Simulation summary

Formula	Symmetry	Case	Method	Remark	Result
ordered In0.25Al0.75P	P-43m, no. 215	substitutional Bi impurity at the In site (BiIn), ordered phase of the alloy	DD-RSH-CAM	-	free-to-bound emission linewidth at room temperature (hole capture in charge state 0) 0.24 eV
CH2OH on CH2CHCH2-precovered Ru(0001) (2.9 CH2CHCH2/nm²)	-	supercell area of 1.02 nm²	rev-vdW-DF2	-	minimum adsorbate–surface C–Ru distance 2.13 Å; minimum adsorbate–surface O–Ru distance 2.29 Å; longest C–H bond in the adsorbed species 1.15 Å; C-O bond length of the adsorbed species 1.48 Å; O-H bond length of the adsorbed species 0.99 Å
alpha-quartz GeO2	P3121	F on O's site next to a vacancy of O, in its lowest form at each charge	HSE06	its two charges lie on unlike sites or axes; not checked against measurements	(+1/-1) charge transition level above the VBM at -1.5% hydrostatic volume change 4.173 eV; (+1/-1) charge transition level above the VBM at +1.5% hydrostatic volume change 4.194 eV; ε(+1/-1) − E_VBM at -2% biaxial (001) strain 4.166 eV; ε(+1/-1) − E_VBM at +2% biaxial (001) strain 4.179 eV; ε(+1/-1) − E_VBM for the lowest-energy orientation under [100] uniaxial stress at -1% strain 4.190 eV; ε(+1/-1) − E_VBM for the lowest-energy orientation under [100] uniaxial stress at +1% strain 4.181 eV
fluorinated monoclinic HfO2(001), with 7.6 bridging F per nm²	-	surface Hf atom (bonded to 4 O and 2 F, and to F of the adsorbate; 1.0 Å below the adsorbate-free surface's top heavy atom) beside intact adsorbed BF3, coverage 0.95 per nm²	PBEsol ΔSCF on r2SCAN+rVV10 geometries	its lab check passed, but had no case like this; one of several forms of this termination; the surface is metastable, as it has a lower form; less sure for a transition metal in a compound	binding energy offset of the hafnium 4f7/2 photoemission peak from the substrate's own peak 0.29 eV
gaseous WSF2	-	name: difluorosulfidotungsten	G0W0@ωB97X-D3(BJ)//ωB97X-D3(BJ)	not checked against measurements	ionization energy of occupied level 1, counted from the highest, degenerate levels grouped 8.6 eV; ionization energy of occupied level 2, counted from the highest, degenerate levels grouped 11.1 eV; ionization energy of occupied level 3, counted from the highest, degenerate levels grouped 11.3 eV; ionization energy of occupied level 4, counted from the highest, degenerate levels grouped 12.3 eV; ionization energy of occupied level 5, counted from the highest, degenerate levels grouped 16.1 eV; ionization energy of occupied level 6, counted from the highest, degenerate levels grouped 16.5 eV
wurtzite GaN	P63mc	S on N's site next to a vacancy of N, charge +1, spin 1/2, about C1 symmetry, nucleus: Ga with 3 N at 1.95 to 1.96 Å and 1 Ga at 2.62 Å, 3.27 Å from the atom with the most spin	HSE06	the isotropic part lacks core polarization	gallium-69 contact hyperfine constant 397 MHz; anisotropic part (A∥ − a_iso)/2 of the ⁶⁹Ga hyperfine interaction 27.8 MHz
α-cristobalite SiO2(101) with 4.9 single silanols per nm²	-	band of the O-H stretch of weakly hydrogen-bonded OH bonded to Si and Zn (one mode per cell) at the reacting site after the step Zn-O-H* + Hf(NMe2)4 → Zn-O-Hf(NMe2)3* + HNMe2 (earlier: ZnMe2 binds at O-H and loses Me as CH4, then H2O replaces the grafted group's Me with OH, releasing CH4), 1.6 nm² cell	rev-vdW-DF2	the product may have lower forms	d_avg of the bonds involved in the stretching mode 0.985 Å
pristine Co(0001)	-	ordered monolayer of the phosphonic acid C11H26NO3P (R-PO(OH)2 → RPO3H* + ½ H2, R = 11-aminoundecyl), areal density 4.76 nm⁻², 1-molecule supercell	optB88-vdW on rev-vdW-DF2 geometries	not checked against measurements; uncertain by about 0.2 μB	spin moment change Δms of the FM slab on coating 0.0 μB per molecule
V_O–H complex near the a-HfO2/a-Al2O3 interface	-	in the amorphous HfO2, 5.5 Å away from interface 1	r2SCAN	one site in one model; the passivant doesn't stay bonded at the defect; this method missed its lab check	bond length O-H (q = +3) 0.985 Å; harmonic wavenumber of the O-H stretching vibration for charge state +3 3358 cm-1; O-H stretch wavenumber with anharmonic correction, charge +3 3064 cm-1; harmonic O–deuterium stretch wavenumber, q = +3 2444 cm-1; ν_anh(O-D), charge +3 2291 cm-1
splitting of surface-bound Al(N(CH3)2)F into adsorbed Al(N(CH3)2) and one fluorine adatom on a Ni2Al3(10-11) slab terminated by aluminum	-	-	RPBE//rev-vdW-DF2	-	activation energy (Ea) relative to the adsorbed reactant state 0.83 eV
gas-phase oxidative addition of H2S to Rh(acac) giving RhH(acac)(SH)	-	acac: acetylacetonate	ωB97X-D3(BJ)	a ground state's spin is unsure	transition-state entropy at 298 K and 1 bar (relative to the separated reactants, triplet path) -142.7 J/(mol K); zero-point contribution to the transition-state enthalpy (relative to the separated reactants, triplet path) -0.4 kJ/mol
3C-SiC	-	substitutional Cu impurity at the Si site (CuSi), 3C polytype, charge -2, spin 1/2, about C1 symmetry, nucleus: Si with 4 C at 1.83 to 1.91 Å, 3.05 Å from the atom with the most spin	HSE06	the isotropic part lacks core polarization	smallest-magnitude principal value of the ²⁹Si hyperfine tensor 7.48 MHz; middle principal silicon-29 HFC value by magnitude 8.77 MHz; silicon-29 hyperfine interaction along the principal axis of strongest coupling 9.13 MHz
PbSe	Fm-3m, no. 225	(100) facet, 15.4 Å slab model cleaved across an interlayer gap of 3.09 Å, relaxed with (1×1) periodicity, each face ending in Pb and Se, Pb atom 0.05 Å deeper than the atom nearest the vacuum	r2SCAN	-	outward displacement from the ideal bulk position -0.15 Å; lateral atomic relaxation from the bulk-truncated position 0.00 Å; net Bader charge 0.94 e; closest Pb-Se contact 2.895 Å
Br diffusion along the Σ11 (113)[1-10] symmetric tilt grain boundary in fcc Rh	-	-	r2SCAN	this method missed its lab check	energy change on segregation from the lowest-energy site in bulk Rh (negative if energetically favourable) -0.74 eV
extra O atom at an interstitial site near the amorphous HfO2/amorphous InGa3Zn2O8 interface	-	interface 2, depth 4.1 Å into a-HfO2, CN(Hf) = 2 and CN(O) = 1 for charge 0, CN(Hf) = 5 for charge -2	TASK	one site in one model; not converged with the cell's size; its depth differs with its charge; the same calculation in HSE06 missed its lab check	Et − Ev (0/-2), a-InGa3Zn2O8 0.71 eV
diffusion of the pair of substitutional P and a vacancy on Ni sites along the Σ7 (321)[-111] symmetric tilt grain boundary in CsCl-type NiAl	-	-	RPBE	not checked against measurements	energy barrier to migration along [-111] 1.64 eV; energy barrier to migration along [1-45] 1.64 eV
ordered Hf0.5Zr0.5O2	Pc, no. 7	La-H pair (La_Zr–H_i), ferroelectric orthorhombic phase with alternating (001) planes of Hf and Zr, q = -1, S = 1/2, near-C1 symmetry	PBEsol on HSE06 geometries	this charge is never the stable one	total net spin on hydrogen atoms 0.01 electrons; total net spin on hafnium atoms 0.14 electrons; total net spin on lanthanum atoms 0.00 electrons; total net spin on oxygen atoms 0.31 electrons; total net spin on zirconium atoms 0.55 electrons
alpha-Al2O3	R-3c, no. 167	Hf-La pair (HfAl–LaAl), most favourable atomic arrangement for each defect charge	HSE06	not checked against measurements	Ω_rel at q = 0 30.2 Å³
H-passivated GaN(000-1)	-	neutral Sn atom on Ga's site, θ(H) = 3/4, in-plane cell area 1.05 nm²	r2SCAN+rVV10	the polar slab has an unscreened field	mean Sn–host bond distance with Sn in the 2nd atomic layer 2.06 Å; mean Sn-host bond length, fourth atomic layer 2.06 Å; average Sn–host bond length for Sn in the sixth atomic layer 2.05 Å
partially Cl-substituted Ge(110):H (one H per top Ge atom, 8.8 H nm⁻² exchanged for Cl)	-	reaction H(surface) + 1/2 Cl2(g) → Cl(surface) + 1/2 H2(g), 1.36 nm² supercell	HSE06//r2SCAN+rVV10	r2SCAN+rVV10 missed its lab check on metals	mean reaction energy between zero coverage and this coverage -1.21 eV
polar orthorhombic (Pca21) HfO2 with Sc on 6.25% of the cation sites and compensating vacancies on 1.56% of the O sites	-	(111) growth plane, +2% biaxial strain, disorder represented by a single quasi-random Hf30Sc2O63 supercell	r2SCAN+rVV10	-	average polar anion displacement relative to the fluorite structure 0.250 Å
C-doped GaAlAs2 (P-4m2, 1.4×10²¹ cm⁻³, 6.25% of As sites substituted)	-	ordered alloy, neutral dopants in a periodic supercell, undoped r2SCAN lattice parameters, without SOC	LAK on r2SCAN geometries	not checked against measurements	hole–dopant coupling strength (RMS matrix element × cell volume, Δk = 0.78 Å⁻¹, 0.23 eV from the VBM) 53 eV Å³
substitutional H on an O site in amorphous In-Ga-Sn-Zn oxide, In:Ga:Sn:Zn = 2:1:1:2	-	charge 0, H coordinated to Ga at 1.58 Å, nearest-neighbour O of H at 2.83 Å	r2SCAN	a learned potential made the glass	Bader charge on H -0.44 e
amorphous SiO2 with an amorphous Al2O3 overlayer	-	Si atom (bonded to 4 O at 1.60 to 1.64 Å; 3.1 Å from the defect's centre; 4.9 Å into the amorphous SiO2 from the interface) at an O vacancy (charge +2; 3.1 Å into the amorphous SiO2 from the interface) in a stack	PBEsol ΔSCF on HSE06 geometries	atoms' shifts narrowly missed their lab check; one small model of the interface; atoms move off their sites; the frozen core made Si's shifts 12% too large in test molecules	Si 2p chemical shift due to final-state effects, relative to the same atom in the defect-free system -0.03 eV
bare Ir(111) surface	-	band of the symmetric Ir-O stretch of OH bonded to two Ir (one mode per cell) at the reacting site after the step H2O → OH* + H* (H2O dissociates at a bond to H), 1.0 nm² surface cell	r2SCAN+rVV10	the product may have lower forms	d_avg of the bonds involved in the stretching mode 2.140 Å; Cartesian force constant of the bonded pair projected onto the bond axis 4.7 eV/Å²
amorphous oxide of In and Ga in the atomic ratio 2:1	-	O atom (bonded to 3 In and 1 Ga; 3.19 Å from the defect) at an O vacancy (charge 0; the missing O was bonded to 2 In and 1 Ga; nearest metals In at 1.7 Å, Ga at 1.9 Å, In at 2.4 Å, In at 3.4 Å and In at 3.4 Å)	LAK on r2SCAN geometries	such values missed their lab check; a learned potential made the glass; it may ionize in a larger cell	¹⁷O NMR quadrupolar coupling parameter C_Q 4.09 MHz
Si2H6* dissociation into SiH3SiH2* and H* on Si-terminated TaSi2(10-12) with 7.9 preadsorbed Br atoms per nm²	-	supercell area of 1.53 nm²	RPBE//rev-vdW-DF2	the surface itself rearranges; it may split as it lands; the layer has a lower arrangement that the search missed; the saddle has no imaginary mode on a rigid slab; the layer rearranges into a higher form than its reference, and a lower one may exist; may include a further rebuilding of the surface; DFT didn't follow the whole path; the reactant is unbound in this method, so this means little	activation energy (Ea) relative to the adsorbed reactant state 1.97 eV
fivefold-coordinated site on the α-AlF3 (01-12) surface	-	ligand transfer F* + Si(CH3)3(NMe2) → NMe2* + SiF(CH3)3, which hands NMe2 to a top Al atom (originally bonded to 5 F), 1.92 nm² supercell	r2SCAN+rVV10	-	r(N-Al) at the TS, bond formed 1.93 Å; r(Si-F) at the TS, bond formed 1.83 Å; r(Si-N) at the TS, bond broken 2.77 Å; r(F-Al) at the TS, bond broken 1.77 Å; lower bound on the magnitude of the transition-state imaginary frequency 131 cm-1
amorphous oxide of In and Ga in the atomic ratio 1:5	-	O atom (bonded to 3 In and 1 Ga; 3.07 Å from the defect) at an O vacancy holding two H (charge 0; as two H on metals; the missing O was bonded to 3 Ga; nearest metals Ga at 2.0 Å, Ga at 2.1 Å, Ga at 2.5 Å, Ga at 3.4 Å and In at 3.5 Å)	HSE06 on r2SCAN geometries	such values missed their lab check; a learned potential made the glass	¹⁷O NMR quadrupolar coupling parameter C_Q -2.71 MHz
aniline adsorbed on hydroxylated tetragonal SrTiO3(001), SrO-ended, with 3.3 OH that bridge two Sr and 3.3 lattice OH per nm²	-	molecular adsorbate, areal density 0.83 nm⁻²	r2SCAN+rVV10	not checked against measurements; the real surface's reconstruction is left out; the surface is metastable, as it has a lower form; a bond of the surface opens	E_slab+ads − E_slab − E_ads,free -1.13 eV
dissociation of adsorbed NO into adsorbed N and O on Pt(111)	-	-	harmonic transition-state theory on rev-vdW-DF2	this method missed its lab check on barriers	log10 k_fwd (s⁻¹) at 200 °C -9.3; log10 k_fwd (s⁻¹) at 300 °C -5.5; log10 k_fwd (s⁻¹) at 400 °C -2.8; common logarithm of the rate constant of the back reaction in s⁻¹ per site, at 300 °C and unit coverages -5.7
trivalent germanium defect bonded to three oxygen atoms near the boundary between nitrided GeO2 and (001) germanium	-	5.1 Å into the amorphous GeO2 from interface 1, total charge 0, reaction: Ge• + HCl → Ge-Cl + H	r2SCAN	one path at one site in one model; the released atom ends up bonded, not free; not checked against measurements	EIS relative to neutral DB + HCl(g) 0.24 eV; energy of the transition state with respect to the neutral dangling bond plus free HCl 1.10 eV; ΔEFS vs. DB⁰ + HCl(g) 0.00 eV